Simulation summary

- CoIrSi2 (001) surface in P21, monoclinic, 4.6-Å-thick slab: DFT (PBE) average nearest-neighbor distance 2.330 Å, slab thickness between the outermost nuclei 2.865 Å, shortest nearest-neighbor distance 2.282 Å
- GaCsS2-mC16, neutral point defect Va_Cs, 32-atom supercell, referenced to the pure elements: DFT-LDA (remark: doubtful: it includes the strain energy of another functional's geometry) ΔEf 3.98 eV
- AuCu3-type In3Y in Pm-3m, cubic, neutral point defect Va_Y, supercell size: 32 atoms: DFT (PBEsol) density of states within about 0.4 eV of the Fermi energy 0.474 states/eV per atom
- L21 InCo2Fe (110) surface, 4.2-Å-thick slab: DFT (PBE) density of states within about 0.2 eV of the Fermi energy 1.115 states/eV per atom, spin polarization around the Fermi energy -49.86 %, largest on-site spin moment 2.598 Bohr magnetons